Q: What does DFT (LDA) give for MoRuCo (P6_3/mmc)?
A: The formation energy is -0.06 eV per atom.

Q: What does vdW-DF give for hcp Cu (P63/mmc)?
A: The density of states within about 0.4 eV of the Fermi level is 0.297 states/eV per atom.